amorphous Ga-Zn oxide (Ga:Zn = 1:5), Zn atom (bonded to 5 O at 1.93 to 2.49 Å), defect-free, quenched sample 7 / LAK on r2SCAN geometries (remark: such values missed their lab check; a learned potential made the glass) / ⁶⁷Zn quadrupole coupling C_Q (eQV_zz/h) -29.6 MHz
amorphous indium gallium zinc oxide with an atomic ratio of In:Ga:Zn = 2:1:3, Zn atom (bonded to 4 O; 3.81 Å from the defect) at an O vacancy holding two H (charge 0; as two H on metals; the missing O was bonded to 4 In; nearest metals In at 2.2 Å, In at 2.3 Å, In at 2.4 Å, In at 2.8 Å and Zn at 3.0 Å) / DFT-r2SCAN (remark: such values missed their lab check; a learned potential made the glass) / ⁶⁷Zn quadrupole coupling C_Q (eQV_zz/h) 27.4 MHz / η (EFG) 0.79
amorphous In-Zn oxide (In:Zn = 1:2), Zn atom (bonded to 4 O; 2.27 Å from the defect) at interstitial H (charge +1; as a hydroxyl; nearest metals Zn at 2.3 Å, Zn at 2.4 Å, Zn at 2.5 Å, In at 2.6 Å and Zn at 2.7 Å) / HSE06 on r2SCAN geometries (remark: such values missed their lab check; a learned potential made the glass; includes a lasting rearrangement of the glass) / ⁶⁷Zn quadrupole coupling C_Q (eQV_zz/h) 31.0 MHz
amorphous In-Zn mixed oxide with a molar In-to-Zn ratio of 1:3, Zn atom (neighbours O at 1.97, 2.00 and 2.09 Å; H at 1.67 Å; nearest metal Zn at 2.88 Å; 1.67 Å from the defect) at an O vacancy with one H 2.2 Å away (charge -1; as H on metal; the missing O was bonded to 1 In and 3 Zn; the metals nearest to the vacant site are Zn at 1.6 Å, In at 1.9 Å, Zn at 2.1 Å, Zn at 2.2 Å and Zn at 3.2 Å) / LAK on r2SCAN geometries (remark: such values missed their lab check; a learned potential made the glass; the structure isn't a minimum in HSE06; it may ionize in a larger cell; metals trap two of the electrons, and in HSE06 such forms are almost never as stable as charge +1) / ⁶⁷Zn quadrupole coupling C_Q (eQV_zz/h) 22.4 MHz / η (EFG) 0.73
amorphous indium gallium zinc oxide with an atomic ratio of In:Ga:Zn = 1:3:2, Zn atom (bonded to 5 O; 3.83 Å from the defect) at interstitial H (charge -1; as a hydroxyl; nearest metals Ga at 2.4 Å, Zn at 2.4 Å, In at 2.7 Å, Ga at 3.0 Å and Ga at 3.0 Å) / HSE06 on r2SCAN geometries (remark: such values missed their lab check; a learned potential made the glass; metals trap two of the electrons, and in HSE06 such forms are almost never as stable as charge +1) / ⁶⁷Zn quadrupole coupling C_Q (eQV_zz/h) -18.8 MHz
amorphous Ga-Zn mixed oxide with a molar Ga-to-Zn ratio of 1:1, Zn atom (bonded to 5 O at 1.92 to 2.32 Å), defect-free, melt-quenched sample 4 / LAK on r2SCAN geometries (remark: such values missed their lab check; a learned potential made the glass; the sign means little, as η is near 1) / ⁶⁷Zn quadrupole coupling C_Q (eQV_zz/h) 19.3 MHz
amorphous Ga-Zn mixed oxide with a molar Ga-to-Zn ratio of 1:2, Zn atom (bonded to 4 O at 1.87 to 2.14 Å), defect-free, melt-quenched sample 7 / r2SCAN with semicore states (remark: such values missed their lab check; a learned potential made the glass; the sign means little, as η is near 1) / ⁶⁷Zn quadrupole coupling C_Q (eQV_zz/h) 24.9 MHz
amorphous indium gallium zinc oxide with an atomic ratio of In:Ga:Zn = 5:1:6, Zn atom (bonded to 4 O; to 5 O without the defect; 3.89 Å from the defect) at interstitial H (charge -1; as a hydroxyl; nearest metals In at 2.6 Å, In at 2.6 Å, In at 2.6 Å, Ga at 2.7 Å and Zn at 2.9 Å) / HSE06 on r2SCAN geometries (remark: such values missed their lab check; a learned potential made the glass; it may ionize in a larger cell; metals trap two of the electrons, and in HSE06 such forms are almost never as stable as charge +1; includes a lasting rearrangement of the glass; the sign means little, as η is near 1) / ⁶⁷Zn quadrupole coupling C_Q (eQV_zz/h) -16.2 MHz
amorphous InGaZnO4 (cooled at 3 K/ps), Zn atom (bonded to 4 O; 3.88 Å from the defect) at an O vacancy with one H 2.2 Å away (charge -1; as H on metal; the missing O was bonded to 2 Ga and 1 Zn; the metals nearest to the vacant site are Ga at 1.6 Å, Ga at 1.6 Å, Zn at 2.1 Å, Ga at 3.2 Å and Zn at 3.4 Å) / LAK on r2SCAN geometries (remark: such values missed their lab check; a learned potential made the glass; metals trap two of the electrons, and in HSE06 such forms are almost never as stable as charge +1) / ⁶⁷Zn quadrupole coupling C_Q (eQV_zz/h) 36.1 MHz
amorphous In-Ga-Zn oxide (In:Ga:Zn = 1:3:6), Zn atom (bonded to 4 O; 2.28 Å from the defect) at interstitial H (charge +1; as a hydroxyl; nearest metals Zn at 2.3 Å, Zn at 2.4 Å, Zn at 2.5 Å, Ga at 2.8 Å and Zn at 2.8 Å) / DFT-r2SCAN (remark: such values missed their lab check; a learned potential made the glass) / ⁶⁷Zn quadrupole coupling C_Q (eQV_zz/h) 36.7 MHz / η (EFG) 0.44
amorphous In-Zn mixed oxide with a molar In-to-Zn ratio of 2:1, Zn atom (bonded to 4 O at 1.90 to 2.02 Å) (the lower in coupling of 2 such), defect-free, melt-quenched sample 8 / LAK on r2SCAN geometries (remark: such values missed their lab check; a learned potential made the glass; the sign means little, as η is near 1) / ⁶⁷Zn quadrupole coupling C_Q (eQV_zz/h) -19.8 MHz
amorphous In-Zn oxide (In:Zn = 1:5), Zn atom (bonded to 4 O; 3.35 Å from the defect) at an O vacancy holding two H (charge +2; as one H on metal and a hydroxyl; the missing O was bonded to 2 In and 2 Zn; nearest metals Zn at 1.8 Å, In at 2.4 Å, In at 2.4 Å, Zn at 2.8 Å and Zn at 3.6 Å) / DFT-r2SCAN (remark: such values missed their lab check; a learned potential made the glass) / ⁶⁷Zn quadrupole coupling C_Q (eQV_zz/h) -21.8 MHz / η (EFG) 0.25